Computed values

crystal  symmetry  method  remark  formation energy from the elements [eV/atom]
Bi2NaNbSe6  C2/m, No. 12  r2SCAN meta-GGA  doubtful: it includes the strain energy of another functional's geometry  -0.58
CMo3N3Nb  Amm2, No. 38  LAK  doubtful: it includes the strain energy of another functional's geometry  -0.36
PdSi3Zr  P2/m, No. 10  HSE06 hybrid DFT  -  -0.60
B2TiV  Amm2, No. 38  r2SCAN+rVV10  doubtful: it includes the strain energy of another functional's geometry  -0.90